Within r2SCAN+rVV10, PO(OMe)3 adsorbed on α-cristobalite SiO2(101) with 4.9 single silanols per nm² (coverage 0.61 per nm², intact) is found to have a net Bader charge on the adsorbate of 0.07 e and a vacuum level shift on adsorption of -0.54 eV.

Within rev-vdW-DF2, Ti(N(CH3)2)2(HCl)NCl adsorbed on N/Ti-terminated TiN(100) is found to have a net Bader charge on the adsorbate of -1.23 e, a work function change on adsorption (one adsorbate per 1.34 nm²) of 0.57 eV and a highest harmonic wavenumber of the adsorbate of 3055 cm-1.

B2H6 adsorbed on W(110), with half a layer of O in threefold hollows (2×1) (coverage 0.88 per nm², intact) was studied in r2SCAN+rVV10 (remark: at best metastable, as a reacted form is lower in r2SCAN+rVV10), where its net Bader charge on the adsorbate equals 0.03 e and its work function change on adsorption equals -0.44 eV.

Sn(acac)2 adsorbed on hydroxylated α-Al2O3(0001), with 15.3 bridging OH per nm² (coverage 0.73 per nm², intact) was studied in r2SCAN+rVV10, where its net Bader charge on the adsorbate equals 0.00 e and its vacuum level shift on adsorption equals -0.21 eV.

GaEt3 adsorbed on a free sheet of graphene (molecular adsorbate, areal density 0.77 nm⁻²) was studied in r2SCAN+rVV10, where its net Bader charge on the adsorbate equals -0.01 e and its work function change on adsorption equals 0.08 eV.

CH4 on an otherwise clean Cu(111) surface (molecular adsorbate, areal density 1.14 nm⁻²) was studied in r2SCAN+rVV10, where its net Bader charge on the adsorbate equals -0.02 e and its work function change on adsorption equals -0.16 eV.

Rh(CF3C(O)CC(CF3)O) adsorbed on Rh(211) was studied in rev-vdW-DF2, where its net Bader charge on the adsorbate equals -0.69 e, its work function change on adsorption (one adsorbate per 1.78 nm²) equals 0.41 eV and its highest harmonic wavenumber of the adsorbate equals 1429 cm-1.

Within r2SCAN+rVV10, MoCl5 on clean NiSi(010) (Pnma setting, b the shortest axis) (molecular adsorbate, areal density 0.89 nm⁻²) (remark: partly dissociated, with a bond stretched by over 18%; the thin slab distorts; the surface is metastable, as it has a lower form; at best metastable, as a reacted form is lower in r2SCAN+rVV10) is found to have a net Bader charge on the adsorbate of -1.59 e, a work function change on adsorption of 0.69 eV and a magnitude of the adsorbate's Hirshfeld spin moment of 1.94 μB.

Ru(cyclo[CH2CHCHCHCHCH])(cymene) adsorbed on Ru(10-11) (cymene: p-cymene) was studied in rev-vdW-DF2, where its net Bader charge on the adsorbate equals -1.06 e, its work function change on adsorption (one adsorbate per 1.59 nm²) equals -1.26 eV and its highest harmonic wavenumber of the adsorbate equals 3048 cm-1.

Within r2SCAN+rVV10, iPrOH adsorbed on hydroxylated rutile SnO2(110), with 4.7 terminal OH and 4.7 bridging OH per nm² (molecular adsorbate, areal density 0.78 nm⁻²) is found to have a net Bader charge on the adsorbate of 0.01 e and a vacuum level shift on adsorption of 0.09 eV.

IrO(CH2CHCHCH2) adsorbed on Ir(111) was studied in rev-vdW-DF2, where its net Bader charge on the adsorbate equals -0.35 e, its work function change on adsorption (one adsorbate per 1.03 nm²) equals -0.99 eV and its highest harmonic wavenumber of the adsorbate equals 3031 cm-1.

Within r2SCAN+rVV10, HexSH adsorbed on hydroxylated anatase TiO2(001), with 4.7 terminal OH per nm² (molecular adsorbate, areal density 0.78 nm⁻²) (remark: the real surface's reconstruction is left out) is found to have a net Bader charge on the adsorbate of 0.13 e and a vacuum level shift on adsorption of -0.57 eV.

Within rev-vdW-DF2, AlFI3 adsorbed on Al-terminated Al3Ta(110) (remark: an adsorbate has partly split; some starts fell apart, so it may be short-lived) is found to have a net Bader charge on the adsorbate of -1.51 e, a work function change on adsorption (one adsorbate per 1.4 nm²) of 0.81 eV and a highest harmonic wavenumber of the adsorbate of 737 cm-1.

Within rev-vdW-DF2, Mo(N(CH3)2)4 adsorbed on Si-terminated tetragonal MoSi2(112) precovered with 3.6 N(CH3)2 per nm² (slab area 1.65 × 10⁻¹⁴ cm² per cell) is found to have a net Bader charge on the adsorbate of 0.25 e, a work function change on adsorption of -0.86 eV and a highest harmonic wavenumber of the adsorbate of 3040 cm-1.

MoO2Cl adsorbed on Si-precovered Mo(110) with 16.9 Si atoms per nm² (slab area 1.12 × 10⁻¹⁴ cm² per cell) was studied in rev-vdW-DF2, where its net Bader charge on the adsorbate equals -1.48 e, its work function change on adsorption equals 0.18 eV and its highest harmonic wavenumber of the adsorbate equals 654 cm-1.

CH3CH(CH2)NC(ads) on Ni(111) was studied in rev-vdW-DF2, where its net Bader charge on the adsorbate equals -0.48 e, its work function change on adsorption (one adsorbate per 0.85 nm²) equals -0.60 eV and its highest harmonic wavenumber of the adsorbate equals 3027 cm-1.

Mo(HCl)(NH2)Cl3/β-Mo2N(001) (mixed Mo/N termination) was studied in rev-vdW-DF2, where its net Bader charge on the adsorbate equals -1.09 e, its work function change on adsorption (one adsorbate per 1.08 nm²) equals -0.45 eV and its highest harmonic wavenumber of the adsorbate equals 3388 cm-1.

Sc(CH3C(O)CHC(CH2)O)(acac) adsorbed on Al/Sc-terminated Al3Sc(111) (acac: acetylacetonate) was studied in rev-vdW-DF2, where its net Bader charge on the adsorbate equals -1.66 e, its work function change on adsorption (one adsorbate per 2.03 nm²) equals -0.44 eV and its highest harmonic wavenumber of the adsorbate equals 3115 cm-1.

the adsorbed cyclo[CH2CH2CH2CH2CH] species on (011)-oriented, silicon-terminated RhSi (isostructural with MnP, axes chosen so that b < a < c) was studied in rev-vdW-DF2, where its net Bader charge on the adsorbate equals -0.61 e, its work function change on adsorption (one adsorbate per 1.58 nm²) equals -0.23 eV and its highest harmonic wavenumber of the adsorbate equals 2988 cm-1.

Within r2SCAN+rVV10, atomic H adsorbed on a free monolayer of MoS2, with one top S in 16 missing (surface coverage 0.72 /nm²) is found to have a net Bader charge on the adsorbate of -0.41 e, a vacuum level shift on adsorption of -0.01 eV and a magnitude of the adsorbate's Hirshfeld spin moment of 0.01 μB.

Within rev-vdW-DF2, Ti(cyclo[CCHCHCHCH])Cp adsorbed on Si-terminated TiSi(210) (axes b < c < a) is found to have a net Bader charge on the adsorbate of -0.60 e, a work function change on adsorption (one adsorbate per 1.95 nm²) of -0.54 eV and a highest harmonic wavenumber of the adsorbate of 3146 cm-1.

CHNH adsorbed on N-terminated ε-TaN(10-11) was studied in rev-vdW-DF2, where its net Bader charge on the adsorbate equals -1.15 e, its work function change on adsorption (one adsorbate per 1.12 nm²) equals -0.39 eV and its highest harmonic wavenumber of the adsorbate equals 3415 cm-1.

Within r2SCAN+rVV10, NH3 adsorbed on the clean GaP(110) surface (molecular adsorbate, areal density 0.80 nm⁻²) is found to have a net Bader charge on the adsorbate of 0.10 e and a vacuum level shift on adsorption of -0.61 eV.

TiCl4 on GaN(10-10) capped by one F per surface Ga and one H per surface N (molecular adsorbate, areal density 1.01 nm⁻²) was studied in r2SCAN+rVV10 (remark: at best metastable, as a reacted form is lower in r2SCAN+rVV10), where its net Bader charge on the adsorbate equals 0.02 e and its vacuum level shift on adsorption equals 0.54 eV.

CH3NHC adsorbed on Ni-terminated δ-Ni2Si(100) (axes b < a < c) was studied in rev-vdW-DF2, where its net Bader charge on the adsorbate equals -0.82 e, its work function change on adsorption (one adsorbate per 1.05 nm²) equals -0.91 eV and its highest harmonic wavenumber of the adsorbate equals 3360 cm-1.

Within rev-vdW-DF2, Cu(P(CH3)3) adsorbed on Al-terminated θ-CuAl2(001) precovered with 10.9 Al per nm² (slab area 1.46 × 10⁻¹⁴ cm² per cell) is found to have a net Bader charge on the adsorbate of -0.84 e, a work function change on adsorption of -0.59 eV and a highest harmonic wavenumber of the adsorbate of 3021 cm-1.

Within r2SCAN+rVV10, HF on clean C54-TiSi2(001) (molecular adsorbate, areal density 0.64 nm⁻²) (remark: the thin slab distorts; the surface is metastable, as it has a lower form) is found to have a net Bader charge on the adsorbate of -0.13 e and a work function change on adsorption of 0.04 eV.

HfCp(NMe2)3 adsorbed on hydroxylated hexagonal La2O3(0001), with 10.0 OH per nm² (molecular adsorbate, areal density 0.83 nm⁻²) was studied in r2SCAN+rVV10 (remark: one of several forms of this termination; the surface is metastable, as it has a lower form), where its net Bader charge on the adsorbate equals -0.03 e and its vacuum level shift on adsorption equals 0.75 eV.

Within rev-vdW-DF2, CN adsorbate on CoSi2(111), Si-terminated is found to have a net Bader charge on the adsorbate of -1.33 e, a work function change on adsorption (one adsorbate per 1.12 nm²) of -0.04 eV and a highest harmonic wavenumber of the adsorbate of 1674 cm-1.

Within r2SCAN+rVV10, N* on clean α-MoO3(010) (surface coverage 0.77 /nm²) (remark: at best metastable, as a reacted form is lower in r2SCAN+rVV10; a bond of the surface opens) is found to have a net Bader charge on the adsorbate of -0.02 e, a vacuum level shift on adsorption of -0.03 eV and a magnitude of the adsorbate's Hirshfeld spin moment of 0.47 μB.

Within r2SCAN+rVV10, aniline adsorbed on 4H-SiC(0001), with one OH on each top Si atom (molecular adsorbate, areal density 1.02 nm⁻²) (remark: an idealized termination) is found to have a net Bader charge on the adsorbate of 0.08 e and a vacuum level shift on adsorption of -0.48 eV.

SiCl2CH3 adsorbed on Si-terminated ZrSi2(021) (axes c < a < b) was studied in rev-vdW-DF2, where its net Bader charge on the adsorbate equals -0.32 e, its work function change on adsorption (one adsorbate per 0.92 nm²) equals -0.31 eV and its highest harmonic wavenumber of the adsorbate equals 3023 cm-1.